formula  symmetry  method  remark  energy of mixing from MgLaNO and MgLaNS in the Pmc21 structure [meV/atom]
Mg₂La₂N₂SO  Pm  DFT-r2SCAN  doubtful: the cell and its end members may not have kept one structure  70.98
Mg4La4N4S3O  Cm  MACE-MPA-0 (machine-learned potential)  doubtful: the cell and its end members may not have kept one structure  65.60
Mg₄La₄N₄SO₃  Cm  AM05  doubtful: it includes the strain energy of another functional's geometry  68.62